Computed values

crystal & symmetry & system & method & atomic volume [A^3/atom] \\
\hline
W6Mo & R-3 & +4.5% biaxial strain in the (0001) plane & MACE-MPA-0 (machine-learned potential) & 16.8 \\
orthorhombic CdSeO$_{4}$ (cadmium selenate) & Cmcm, orthorhombic & - & PET-OMat-S (machine-learned potential) & 15.3 \\